crystal & space group & system & method & remark & surface energy σ [J/m2] \\
\hline
CeS2 & P4/nmm & (100) surface, 4.0 Å film & DFT-r2SCAN & - & 0.12 \\
RbNbCl6 & R-3 & (11-20) surface, 9.4 Å film & DFT-PBEsol & - & 0.02 \\
ordered K0.6Na0.4I & Immm, #71 & (010) slab, 13.7 Å film & r2SCAN+D3(BJ)-ATM & - & 0.16 \\
Cs3K2AgSb2 & R-3m, #166 & (10-10) slab, 8.9 Å film & DFT-PBEsol & - & 0.36 \\
TbNbO4 & C2/c & (010) surface, 11.0 Å film & DFT-PBEsol & doubtful: the run may have ended in a false, metastable or unconverged electronic or spin state & 1.29 \\
Nb2Pt3 & Immm, #71 & (001) slab, 21.2 Å film & rev-vdW-DF2 & doubtful: it includes the strain energy of another functional's geometry & 2.77 \\
Mg2RhNiSb2 & Ibam, #72 & (010) slab, 18.6 Å film & HISS & doubtful: it includes the strain energy of another functional's geometry & 0.67 \\
BaRhAg2In4 & R-3m, #166 & (11-20) slab, 11.5 Å film & BEEF-vdW & doubtful: it includes the strain energy of another functional's geometry & 0.53 \\